First-principles data

Q: What does binary-encounter-Bethe (BEB) theory on Hartree-Fock orbitals with an ωB97M-V threshold give for gaseous BH(tBu)2 (name: bis(tert-butyl)borane) (remark: not checked against measurements)?
A: The electron energy at the peak of the ionisation cross section is 74 eV.

Task: estimate the binary-encounter-Bethe (BEB) theory on G0W0 levels//ωB97X-D3(BJ) result for gaseous P(OH) (name: hydroxophosphorus) (remark: not checked against measurements).
Answer: electron energy at the peak of the ionisation cross section 70 eV

Q: What does binary-encounter-Bethe (BEB) theory on G0W0 levels//ωB97X-D3(BJ) give for gaseous SiOF (name: fluorooxosilicon) (remark: not checked against measurements)?
A: The electron energy at the peak of the ionisation cross section is 90 eV.

Q: What does binary-encounter-Bethe (BEB) theory on G0W0 levels//ωB97X-D3(BJ) give for gaseous Bi(NMe2)2 (name: bis(dimethylamido)bismuth) (remark: not checked against measurements)?
A: The electron energy at the peak of the ionisation cross section is 68 eV.

Q: What does binary-encounter-Bethe (BEB) theory on G0W0 levels//ωB97X-D3(BJ) give for gaseous BaS (name: barium monosulfide) (remark: not checked against measurements; too low, as an outer core shell is left out)?
A: The electron energy at the peak of the ionisation cross section is 34 eV.

Q: What does binary-encounter-Bethe (BEB) theory on G0W0 levels//ωB97X-D3(BJ) give for gaseous InHI (name: hydridoiodoindium) (remark: not checked against measurements)?
A: The electron energy at the peak of the ionisation cross section is 56 eV.

Task: estimate the binary-encounter-Bethe (BEB) theory on G0W0 levels//ωB97X-D3(BJ) result for gaseous PbO2 (name: lead dioxide) (remark: not checked against measurements; too low, as an outer core shell is left out).
Answer: electron energy at the peak of the ionisation cross section 78 eV

Q: What does binary-encounter-Bethe (BEB) theory on G0W0 levels//ωB97X-D3(BJ) give for gaseous SiH3(CF3) (name: (trifluoromethyl)silane) (remark: not checked against measurements)?
A: The electron energy at the peak of the ionisation cross section is 94 eV.